- bcc Na (110) on a M'-GdTaO4 (001) substrate: r2SCAN+rVV10 (remark: this method failed a lab check: work of separation) work of separation 0.57 J/m²
- Sr0.5Pb0.5Sn0.5Ti0.5O3/KTa0.5Sb0.5O3 interface (substrate: Sr0.5Pb0.5Sn0.5Ti0.5O3(001)): a dielectric-dependent hybrid + SOC hole barrier from the first layer into the second 1.191 eV, calculated first layer's gap 3.817 eV, calculated second layer's gap 4.962 eV